| formula | space group | case | theory | avg. 1NN radial relaxation around the defect (+ outward, − inward) [Å] | largest displacement of a host atom [Å] |
|---|---|---|---|---|---|
| HfZrNb2S8 | C2/m | neutral Nb-on-S antisite (site 4 of 4), 24-atom cell | r2SCAN+D3(BJ) | -0.040 | 0.352 |
| tetragonal Au₂Nb | I4/mmm | neutral niobium-on-gold antisite defect, 27-atom cell | r²SCAN | -0.015 | 0.058 |
| Hf5IrNi2 | Fmmm | neutral Ir-on-Ni antisite, 32-atom cell | r²SCAN | 0.036 | 0.089 |
| monoclinic W₃TaS₇Se | Pm | neutral tungsten vacancy defect (next to 4 S and 2 Se), 24-atom cell | r2SCAN+D3(BJ) | 0.034 | 0.411 |
| rhombohedral Ga₃In₄P₂As₅ | R3m | neutral indium vacancy defect (site 3 of 4), 42-atom cell | r²SCAN | -0.380 | 0.386 |
| Rh2PtCuAl8 | C222 | neutral Al-on-Cu antisite, 48-atom cell | r²SCAN | 0.079 | 0.172 |
| orthorhombic RhW₃B₃ | Cmcm | neutral tungsten-on-rhodium antisite defect, 42-atom cell | r²SCAN | 0.056 | 0.170 |
| Sc2ZrO | Cmmm | neutral Sc vacancy, 36-atom cell | r²SCAN | 0.125 | 0.268 |
| WMo14Al | P4/mmm | neutral Mo vacancy (site 1 of 5), 32-atom cell | r²SCAN | -0.045 | 0.045 |
| V2CuAl | P4/mmm | neutral Cu-on-V antisite, 32-atom cell | r²SCAN | 0.006 | 0.061 |
| Ba4SSe3 | R-3m | neutral Se vacancy (site 2 of 2), 32-atom cell | r²SCAN | 0.075 | 0.078 |
| orthorhombic Sn₃Lu₅O | Fmmm | neutral oxygen vacancy defect, 36-atom cell | r²SCAN | -0.028 | 0.033 |